Simulation summary

the gas-phase reaction AsH2(NHMe) → AsH + MeNH2
functional: transition-state theory on ωB97M-V//PBE0-D3(BJ)
remark: not checked against measurements; the products need a change of spin
log10 of the HPL rate constant k∞ in s⁻¹ at 200 °C: -8.0
log10 of the HPL rate constant k∞ in s⁻¹ at 300 °C: -4.3
log10 of the HPL rate constant k∞ in s⁻¹ at 400 °C: -1.6

gas-phase reaction Hf(NMe2)(OMe)3 → HfH(OMe)3 + MeN=CH2
functional: transition-state theory on ωB97M-V//PBE0-D3(BJ)
remark: not checked against measurements; the saddle lies below the separated products
log10 of the HPL rate constant k∞ in s⁻¹ at 200 °C: -7.3
log10 of the HPL rate constant k∞ in s⁻¹ at 300 °C: -3.9
log10 of the HPL rate constant k∞ in s⁻¹ at 400 °C: -1.4

gas-phase reaction Ti(NiPr2)4 → Ti(NHiPr)(NiPr2)3 + propene
functional: transition-state theory on PBE0-D3(BJ)
remark: not checked against measurements
log10 of the HPL rate constant k∞ in s⁻¹ at 200 °C: -16.7
log10 of the HPL rate constant k∞ in s⁻¹ at 300 °C: -11.4
log10 of the HPL rate constant k∞ in s⁻¹ at 400 °C: -7.6

gas-phase reaction SnH3(OEt) → SnH4 + MeCHO
functional: transition-state theory on ωB97M-V//PBE0-D3(BJ)
remark: not checked against measurements
log10 of the HPL rate constant k∞ in s⁻¹ at 200 °C: -10.7
log10 of the HPL rate constant k∞ in s⁻¹ at 300 °C: -6.4
log10 of the HPL rate constant k∞ in s⁻¹ at 400 °C: -3.4

the gas-phase reaction Zr(iPr)(OMe)3 → ZrH(OMe)3 + propene
functional: transition-state theory on ωB97M-V//PBE0-D3(BJ)
remark: not checked against measurements
log10 of the HPL rate constant k∞ in s⁻¹ at 200 °C: -2.5
log10 of the HPL rate constant k∞ in s⁻¹ at 300 °C: 0.2
log10 of the HPL rate constant k∞ in s⁻¹ at 400 °C: 2.1

gas-phase reaction ZnH(OEt) → ZnH2 + MeCHO
functional: transition-state theory on PBE0-D3(BJ)
remark: not checked against measurements
log10 of the HPL rate constant k∞ in s⁻¹ at 200 °C: -2.2
log10 of the HPL rate constant k∞ in s⁻¹ at 300 °C: 0.5
log10 of the HPL rate constant k∞ in s⁻¹ at 400 °C: 2.5

gas-phase reaction Te(NEt2)2 → Te(NHEt)(NEt2) + C2H4
functional: transition-state theory on ωB97M(2)//PBE0-D3(BJ)
remark: not checked against measurements
log10 of the HPL rate constant k∞ in s⁻¹ at 200 °C: -16.3
log10 of the HPL rate constant k∞ in s⁻¹ at 300 °C: -11.1
log10 of the HPL rate constant k∞ in s⁻¹ at 400 °C: -7.5

gas-phase reaction BiH2(nPr) → BiH + C3H8
functional: transition-state theory on CCSD(T)//PBE0-D3(BJ)
remark: not checked against measurements; the products need a change of spin
log10 of the HPL rate constant k∞ in s⁻¹ at 200 °C: -2.9
log10 of the HPL rate constant k∞ in s⁻¹ at 300 °C: 0.0
log10 of the HPL rate constant k∞ in s⁻¹ at 400 °C: 2.0

gas-phase reaction SnCl3(StBu) → SnCl3(SH) + Me2C=CH2
functional: transition-state theory on ωB97M-V//PBE0-D3(BJ)
remark: not checked against measurements
log10 of the HPL rate constant k∞ in s⁻¹ at 200 °C: -5.4
log10 of the HPL rate constant k∞ in s⁻¹ at 300 °C: -2.0
log10 of the HPL rate constant k∞ in s⁻¹ at 400 °C: 0.5

gas-phase reaction Zr(NHMe)4 → ZrH(NHMe)3 + HN=CH2
functional: transition-state theory on ωB97M-V
remark: not checked against measurements; the saddle lies below the separated products
log10 of the HPL rate constant k∞ in s⁻¹ at 200 °C: -6.5
log10 of the HPL rate constant k∞ in s⁻¹ at 300 °C: -3.1
log10 of the HPL rate constant k∞ in s⁻¹ at 400 °C: -0.8

gas-phase reaction Si2H6 → SiH(SiH3) + H2
functional: transition-state theory on ωB97M(2)//PBE0-D3(BJ)
remark: not checked against measurements; the saddle lies below the separated products
log10 of the HPL rate constant k∞ in s⁻¹ at 200 °C: -9.9
log10 of the HPL rate constant k∞ in s⁻¹ at 300 °C: -5.6
log10 of the HPL rate constant k∞ in s⁻¹ at 400 °C: -2.7

gas-phase reaction Zr(NEtMe)(OMe)3 → ZrH(OMe)3 + MeN=CHMe
functional: transition-state theory on PBE0-D3(BJ)
remark: not checked against measurements; the saddle lies below the separated products
log10 of the HPL rate constant k∞ in s⁻¹ at 200 °C: -5.5
log10 of the HPL rate constant k∞ in s⁻¹ at 300 °C: -2.2
log10 of the HPL rate constant k∞ in s⁻¹ at 400 °C: 0.1

the gas-phase reaction AgEt → AgH + C2H4
functional: transition-state theory on ωB97M-V//PBE0-D3(BJ)
remark: not checked against measurements
log10 of the HPL rate constant k∞ in s⁻¹ at 200 °C: -10.6
log10 of the HPL rate constant k∞ in s⁻¹ at 300 °C: -6.4
log10 of the HPL rate constant k∞ in s⁻¹ at 400 °C: -3.5

gas-phase reaction Si(NHEt)(NMe2)3 → Si(NH2)(NMe2)3 + C2H4
functional: transition-state theory on CCSD(T)//PBE0-D3(BJ)
remark: not checked against measurements
log10 of the HPL rate constant k∞ in s⁻¹ at 200 °C: -19.0
log10 of the HPL rate constant k∞ in s⁻¹ at 300 °C: -13.3
log10 of the HPL rate constant k∞ in s⁻¹ at 400 °C: -9.4

gas-phase reaction Si(tBu)Cl3 → SiHCl3 + Me2C=CH2
functional: transition-state theory on CCSD(T)//PBE0-D3(BJ)
remark: not checked against measurements
log10 of the HPL rate constant k∞ in s⁻¹ at 200 °C: -25.1
log10 of the HPL rate constant k∞ in s⁻¹ at 300 °C: -18.4
log10 of the HPL rate constant k∞ in s⁻¹ at 400 °C: -13.6

gas-phase reaction InH2Br → InH + HBr
functional: transition-state theory on CCSD(T)//PBE0-D3(BJ)
remark: not checked against measurements
log10 of the HPL rate constant k∞ in s⁻¹ at 200 °C: -5.9
log10 of the HPL rate constant k∞ in s⁻¹ at 300 °C: -2.5
log10 of the HPL rate constant k∞ in s⁻¹ at 400 °C: -0.1